First-principles data

We ran r²SCAN+rVV10 with PBEsol's Born charges and ε∞ on rutile-structured TiO2 with 2 indium substituted for titanium and 2 interstitially incorporated lithium per 8 formula units (lowest-energy configuration found, relaxed to zero stress, space group C2, ideal rutile axes with a ≤ b, single domain at 0 K and constant strain) (remark: this method missed its lab check; the cell is polar, so this may be a frozen ferroelectric's response; undoped rutile TiO2 comes out much too soft) and found that its mean static permittivity is 53.9, its static permittivity along a is 38.6, its static permittivity along b is 42.8 and its static permittivity along c is 80.4.
We ran a mean-field microkinetic model on RPBE//rev-vdW-DF2 (worse than guessing on published processes) on thermal ALD of Ru on Ru(0001) from Ru(CH2CHCH2)2(cod), then (CH3)2NNH2 (doses: 10 Pa for 2 s then 100 Pa for 10 s, with 5 s purges, cod: 1,5-cyclooctadiene) (remark: this model missed its lab check; the model has no sink for the precursor's carbon, so any that stays limits growth; no growth of Ru; that may be false, as this functional puts deposition too far uphill) and found that its net Ru growth per cycle (300 °C) is 0.00 atoms/nm² and its net Ru growth per cycle (400 °C) is 0.00 atoms/nm².
We ran PBEsol on hydrogen in an interstitial position (H_{i}) in GaN (gallium mononitride) (in the q = +1 charge state) (remark: rough, as an atom is too loosely held to be harmonic) and found that its on-site force constant of H (softest direction) is 1.1 eV/Å², its on-site force constant of H (intermediate direction) is 1.1 eV/Å² and its on-site force constant of H (stiffest direction) is 42.5 eV/Å².
When an O atom (bonded to 2 In and 1 Ga at 1.87 to 2.17 Å) in amorphous In-Ga-Zn oxide (In:Ga:Zn = 1:1:4) (defect-free, quenched sample 1) is calculated with r²SCAN with semicore states (remark: such values missed their lab check; a learned potential made the glass), the quadrupole coupling C_Q of ¹⁷O is 3.84 MHz.
When B on Te's site in α-TeO2 [P41212] (in the growth that favours it most, with chemical potentials relative to the elements of -4.7 eV for B and -0.97 eV for Te) is calculated with r²SCAN with HSE06 band edges (remark: not checked against measurements), the formation energy with Fermi level at valence band top (charge +1) is 1.57 eV, the formation energy with Fermi level at valence band top (charge 0) is 3.13 eV, the formation energy with Fermi level at valence band top (charge -1) is 3.26 eV, the formation energy with Fermi level at valence band top (charge -2) is 7.26 eV and the formation energy with Fermi level in mid gap is 1.17 eV.
We ran LDA on wz-ZnS with a cation-site Mg concentration of 8.33% (fully relaxed, single Zn44Mg4S48 SQS, single domain) (remark: not checked against measurements) and found that its piezoelectric constant d33 is 2.7 pm/V, its piezoelectric constant d31 is -1.6 pm/V, its piezoelectric constant d15 is -4.3 pm/V and its piezoelectric constant d33,f of a clamped film (along c) is 1.57 pm/V.
When the SiOC(CF3)(CHC(CF3)(O)) adsorbate on Ir(111) is calculated with r²SCAN+rVV10//rev-vdW-DF2 (remark: the same calculation in rev-vdW-DF2 missed its lab check; some starts fell apart, so it may be short-lived), the formation energy (against H2O(g), CH4(g), SiH4(g), HF(g) and H2(g)) is 6.71 eV.
We ran scalar-relativistic r²SCAN on an isolated pair of neutral P and Ta atoms (lowest electronic state found, relative to the separate atoms) (remark: not checked against measurements) and found that its interaction energy (0.25 Å apart) is 10188.0 eV, its interaction energy (0.3 Å apart) is 6472.3 eV, its interaction energy (0.35 Å apart) is 4326.3 eV, its interaction energy (0.4 Å apart) is 3004.7 eV, its interaction energy (0.45 Å apart) is 2134.6 eV and its interaction energy (0.5 Å apart) is 1535.0 eV.
We ran LAK on r²SCAN geometries on a Ga atom (bonded to 5 O at 1.85 to 2.07 Å) in a-InGaZnO (In:Ga:Zn = 1:3:2) (defect-free, melt-quenched sample 7) (remark: such values missed their lab check; a learned potential made the glass) and found that its quadrupole coupling C_Q of ⁷¹Ga is 5.5 MHz.
We ran r²SCAN-D4/SMD//B3LYP-D4 on the aqueous cleavage of the P-O bond of [PH(O)2-OCH2CH3]⁻ by OH⁻ (associative pathway, 3 additional explicit waters, etchant concentration 1 mol/L) (remark: this method missed its lab check; in ωB97M-V/SMD it lies below a neighboring minimum, so is no barrier from that side; continuum solvation is poor at so high a charge) and found that its Gibbs energy of the first transition state relative to the separated reactants (P-O forms, 25 °C) is 111.6 kJ/mol and its Gibbs energy of the second transition state relative to the separated reactants (P-O breaks and H transfer, 25 °C) is 110.4 kJ/mol.
We ran ωB97M-V//ωB97X-D3(BJ) on the gas-phase reaction MoF6 + cyclo[CH2SiH2CH2SiH2] → Mo(CH2SiH2CH2SiH2F)F5 (second reactant: a molecular model of a carbosilane ring of two Si; surface modeled: a low-k organosilicate) and found that its Eckart tunneling factor at the highest transition state (100 °C) is 1, its Eckart tunneling factor at the highest transition state (200 °C) is 1, its Eckart tunneling factor at the highest transition state (300 °C) is 1 and its Eckart tunneling factor at the highest transition state (400 °C) is 1.
We ran CCSD(T)//ωB97X-D3(BJ) on the electron-induced heterolysis GaH(OH) → GaH⁺ + OH⁻ in the gas phase (remark: not checked against measurements) and found that its thermochemical threshold energy at 0 K is 9.63 eV.
We ran transition-state theory on optB88-vdW//r²SCAN+rVV10 on the reaction AsH3 → AsH2* + H* on OH-terminated amorphous HfO2 (6.7 OH nm⁻²) (A = 1.19 nm², P = 10 Pa) (remark: r2SCAN+rVV10 missed its lab check on sticking probabilities; one patch of a glass that a learned potential made; the product can fall back, so it assumes a further step that takes 1 s; with estimated vibrations) and found that its log10 of the net rate per site in s⁻¹, ignoring competing reactions (150 °C) is -28.5, its log10 of the net rate per site in s⁻¹, ignoring competing reactions (250 °C) is -25.3, its log10 of the net rate per site in s⁻¹, ignoring competing reactions (350 °C) is -23.2 and its log10 of the net rate per site in s⁻¹, ignoring competing reactions (450 °C) is -21.6.
We ran PBEsol on rescaled r²SCAN geometries on chlorine in an interstitial position (Cl_{i}) in PtAl2 (platinum dialuminide) [Fm-3m, No. 225] (most stable configuration, Cl chemical potential from HCl (reactant) and H2 (product)) (remark: not checked against measurements; a lower, broken-up form of the interstitial isn't counted) and found that its solution energy (without zero-point energy) is 3.01 eV and its solution energy (with zero-point energy from r2SCAN) is 2.99 eV.
We ran HSE06 on an O vacancy in the near-interface region of SiO2 on strained Si0.5Ge0.5(001) (matched to Si) (a-SiO2, distance to interface 1: 2.7 Å, site coordination: 2 Si, E_F = E_VBM(Si0.5Ge0.5), reference: O2 molecule) (remark: one site in one model; not converged with the cell's size; not checked against measurements) and found that its formation energy (charge +2) is 9.42 eV.
We ran transition-state theory on rev-vdW-DF2//r²SCAN+rVV10 on the reaction MoO2Cl2 → MoO2Cl2* (in which the surface's O-Si bond parts) at a full inhibitor layer of (dimethylamino)trimethylsilane (bound by SiMe3(NMe2) → SiC3H9* + C2H6N*; 0.7 per nm²) on dried amorphous SiO2 surface exposing strained Si sites (free OH density 1.4 nm⁻²) (A = 1.45 nm², P = 10 Pa) (remark: not checked against measurements; an unconfirmed saddle; one patch of a glass that a learned potential made; the product can fall back, so it assumes a further step that takes 1 s; the slab has a lower form; with estimated vibrations) and found that its log10 of the net rate per site in s⁻¹, ignoring competing reactions (250 °C) is -2.3, its log10 of the net rate per site in s⁻¹, ignoring competing reactions (400 °C) is -4.0 and its log10 of the net rate per site in s⁻¹, ignoring competing reactions (550 °C) is -5.7.
We ran rev-vdW-DF2 with HSE06 band edges on Cl on S's site in 2H-MoS2 [P63/mmc] (with the pure elements as reservoirs) (remark: not checked against measurements) and found that its formation energy with Fermi level in mid gap is 0.84 eV and its most stable charge with Fermi level in mid gap is 1 e.
When O vacancy with 2 added H atoms near the amorphous HfO2/amorphous In2O3 interface (6.5 Å into the a-In2O3 from interface 1) is calculated with HISS (remark: one site in one model; one charge is only metastable; the glass itself may hold the carrier; the passivant doesn't stay bonded at the defect; a nearby site is lower; a lower state of another sort isn't counted; includes a wider rearrangement of the stack; an unsure charge correction; the same calculation in HSE06 missed its lab check), the transition level above valence band of amorphous In2O3 (+4/+2) is 3.68 eV.
We ran transition-state theory on r²SCAN+rVV10 on the reaction Si-H* + Ru(EtCp)2 → Si-Ru(EtCp)* + EtCpH (Ru(EtCp)2 = bis(ethylcyclopentadienyl)ruthenium) at a full inhibitor layer of butylphosphonic acid (bound by BuPO3H2 + H* → PC4H10O3* + H2; 5.1 per nm²) on Si(100)-(2×1), with one H on each dimer atom (1.18 nm² cell, gas at 10 Pa) (remark: not checked against measurements; a surface atom is drawn up, over an unknown barrier; from a constrained structure, not a true saddle; its electronic state is in doubt; other bonds change too; the final products' energy is unknown; with estimated vibrations) and found that its log10 of the net rate per site in s⁻¹, ignoring competing reactions (150 °C) is -71.9, its log10 of the net rate per site in s⁻¹, ignoring competing reactions (250 °C) is -58.7 and its log10 of the net rate per site in s⁻¹, ignoring competing reactions (350 °C) is -49.7.
When an In dangling bond with two As and one O back bonds near the interface between HfO2 and In-terminated InAs(001) (0.3 Å into the InAs from interface 1, the upper cation-terminated (001) face of InAs against HfO2, total charge 0, reaction: In• + HF → In-F + H) is calculated with HSE06 + transition-state theory with a kT/h prefactor (remark: one path at one site in one model; the released atom ends up bonded, not free; not checked against measurements), the log10 of the zero-point-corrected reverse rate per second (at 125 °C) is 3.2 and the log10 of the zero-point-corrected reverse rate per second (at 400 °C) is 7.4.
When Cl substituting for Mo at the coincidence interface of tetragonal MoSi2(110) with Ti-terminated TiN(111) (one solute atom per 0.71 nm², matched at 4:9 surface cells, rotated by 0.1°, TiN strained by 0.9% and 0.6%) is calculated with PBEsol (remark: not checked against measurements; an idealized interface, with no sites tried inside the TiN), the segregation energy from a substitutional site in bulk MoSi2 (negative if bound) (most stable site) is -3.12 eV.
When a Zn atom (bonded to 4 O; 3.73 Å from the defect) at an O vacancy holding one H (charge +1; as H on metal; the missing O was bonded to 2 Ga and 1 Zn; nearest metals Ga at 1.8 Å, Ga at 2.0 Å, Zn at 2.7 Å, Zn at 2.9 Å and Zn at 3.2 Å) in InGaZnO4 (amorphous, quench rate = 3 K/ps) is calculated with r²SCAN (remark: not checked against measurements; a learned potential made the glass; without the cell's charged background, about 0.2 eV higher per unit of positive charge; with the core hole its sign may differ), the initial-state Zn 1s binding-energy shift (relative to its element's mean in the defect-free film) is 0.03 eV and the initial-state Zn 1s binding-energy shift (relative to the same atom without the defect) is -0.05 eV.
We ran ωB97M-V/SMD//B3LYP-D4 on the aqueous cleavage of the Si-Si bond of Si(OH)-Si across the dimer of a nine-atom cage cut from Si(100) and capped with H (a cluster model of silicon) by HF (associative pathway, 3 additional explicit waters, etchant concentration 1 mol/L) (remark: this method missed its lab check; in ωB97M-V/SMD it lies below a neighboring minimum, so is no barrier from that side) and found that its Gibbs energy of the first transition state relative to the separated reactants (Si-F forms and 2 H transfers, 25 °C) is 51.2 kJ/mol.
When Rh2Al9 [P2_1/c, No. 14] (r2SCAN-optimized geometry with lattice parameters a < b < c) is calculated with r²SCAN + Boltzmann transport with a constant mean free path (remark: this method missed its lab check), the ordinary weak-field Hall coefficient at 295 K (negative if electron-like) (averaged over directions) is 4.64 ×10⁻¹⁰ m³/C.
We ran RPBE on germanium replacing aluminum (GeAl) in RuAl (ruthenium monoaluminide) [Pm-3m, No. 221] (remark: not checked against measurements) and found that its formation energy relative to that of Ge's most stable site (extreme Ru-rich limit, where a native defect costs no energy) is 0.00 eV, its formation energy relative to that of Ge's most stable site (extreme Al-rich limit, where a native defect costs no energy) is 0.00 eV and its formation energy relative to that of Ge's most stable site (chemical potentials midway between their two extremes) is 0.00 eV.
When wz-GaN with a cation-site Sc concentration of 25% ((0001) film, equibiaxial strain -1%, one SQS realization, cell contents Ga36Sc12N48) is calculated with r²SCAN+rVV10 (remark: not checked against measurements), the static permittivity perpendicular to c (at fixed strain) is 10.19 and the static permittivity along c (at fixed strain) is 12.04.
When the gas-phase dissociative electron attachment e⁻ + SiH2(NHtBu)2 → SiH(NHtBu)2 + H⁻ is calculated with B2GP-PLYP-D3(BJ)//ωB97X-D3(BJ) (remark: not checked against measurements), the thermochemical threshold energy at 0 K is 3.38 eV.
We ran rev-vdW-DF2//r²SCAN+rVV10 on the etch step CH3F(g) → CH3 (on 1 Si) + F (on 1 Si) (CH3F breaking its C-F bond) on bare 4H-SiC(11-20) (lateral cell area of 1.07 nm²) (remark: not checked against measurements; a lower path may exist; a spin crossing wasn't calculated) and found that its activation barrier (from the adsorbed state) is 0.56 eV and its transition-state energy (relative to the separated reactants) is -0.10 eV.
We ran harmonic transition-state theory on rev-vdW-DF2 on Co(CH2CHCH2)(CO)* → Co(CO)* + CH2CHCH2* on Si-terminated CoSi2(111) (remark: this method missed its lab check on barriers) and found that its log10 of the forward rate constant in s⁻¹ (200 °C) is 7.2, its log10 of the forward rate constant in s⁻¹ (300 °C) is 8.4, its log10 of the forward rate constant in s⁻¹ (400 °C) is 9.3 and its log10 of the backward rate constant in s⁻¹ (300 °C, per site at unit coverages) is 5.3.
When the aqueous conversion of [MoF2(OH)2(H2O)2] (distorted octahedral, triplet) to [MoOF2(H2O)3] (octahedral, singlet) (balanced by liquid water) is calculated with PBE0-D3(BJ)/SMD//B3LYP-D4 with no outer waters (remark: not checked against measurements), the standard Gibbs energy change at 25 °C is 50.0 kJ/mol.
We ran LC-ωPBE-D3(BJ)/SMD//B3LYP-D4 on the aqueous reaction H2O2 + H16O2Si10 (SMILES O[Si]1(O)[SiH]2[SiH2][SiH]3[SiH2][SiH]([SiH2]2)[SiH2][SiH]1[SiH2]3) → H2O + H16O3Si10 (SMILES O[Si]1(O)O[SiH]2[SiH2][SiH]3[SiH2][SiH]([SiH2]2)[SiH2][SiH]1[SiH2]3) (in pure water, 1 M undissociated molecules, continuum solvation only) (remark: checked against only a few measurements) and found that its Gibbs energy of reaction at 25 °C is -504.3 kJ/mol.
When the reaction Si2H6* + F* → SiH3SiH2* + HF* on the Mo(111) surface is calculated with r²SCAN+rVV10//rev-vdW-DF2 (remark: the same calculation in rev-vdW-DF2 missed its lab check; the path may rise further; only an estimate, as no saddle converged; further bonds break past the saddle; the top lies below the separated reactants or products), the activation barrier from the separately adsorbed reactants is -0.04 eV.